Simulation summary

## Ca6Na2O7 (space group P-3m1)
HSE06 results
computed lowest direct bandgap: 1.88 eV

## Ag3SiF7 (space group Cm)
HSE06 results
computed lowest direct bandgap: 3.51 eV
crystal density: 5.02 g cm⁻³
formation energy with respect to competing phases: 36 meV/atom

## TlLaP2Se6 (space group P21)
r2SCAN+rVV10 results
computed lowest direct bandgap: 1.98 eV

## AlGaLu2O6 (space group P21/c)
r2SCAN results
computed lowest direct bandgap: 5.70 eV

## LaRhTe (space group F-43m)
HSE06 results
computed lowest direct bandgap: 1.52 eV

## SnLa2Te4 (space group I-42d)
HSE06 results
computed lowest direct bandgap: 1.69 eV

## MgO4H2 (space group P21/c)
HSE06 results
computed lowest direct bandgap: 5.45 eV

## CdNi3O6 (space group R3)
r2SCAN+U results
computed lowest direct bandgap: 1.11 eV

## InIrNbLi (space group F-43m)
r2SCAN results
computed lowest direct bandgap: 1.30 eV

## CuK4F5 (space group R-3m)
HSE06 results
computed lowest direct bandgap: 5.28 eV

## NiBaRbO3 (space group P21/m)
HSE06 results
computed lowest direct bandgap: 3.24 eV
crystal density: 4.84 g cm⁻³

## La3O4I (space group P4/mmm)
HSE06 results
computed lowest direct bandgap: 3.97 eV

## SrCo3P4O14 (space group P21/c)
r2SCAN+U results
computed lowest direct bandgap: 3.62 eV

## Tl3OI (space group Pnma)
HSE06 results
computed lowest direct bandgap: 1.05 eV

## Mn2RbI3Br2 (space group C2)
HSE06 results
computed lowest direct bandgap: 4.66 eV

## ordered Hg0.5Cd0.5O (space group C2/m)
HSE06 results
computed lowest direct bandgap: 1.96 eV

## magnesium orthogermanate (space group Fd-3m)
HSE06 results
computed lowest direct bandgap: 5.22 eV
measured: Mg2GeO4 (spinel, Fd-3m): optical gap 5.1 eV (film, spectroscopic ellipsometry)

## CuLa2PO2 (space group P63/mmc)
PBE results
computed lowest direct bandgap: 0.52 eV

## PbCa2I6 (space group P-31m)
HSE06 results
computed lowest direct bandgap: 4.04 eV

## Ag2B3AsS8 (space group P-4)
HSE06 results
computed lowest direct bandgap: 1.94 eV

## half-Heusler BiPdSc (space group F-43m)
HSE06 results
computed lowest direct bandgap: 0.58 eV

## CsAgSc2S4 (space group R-3m)
HSE06 results
computed lowest direct bandgap: 2.87 eV

## CsReO2F4 (space group Cm)
HSE06 results
computed lowest direct bandgap: 4.88 eV

## NaMn4O8 (space group P42/m)
HSE06 results
computed lowest direct bandgap: 2.55 eV
crystal density: 4.45 g cm⁻³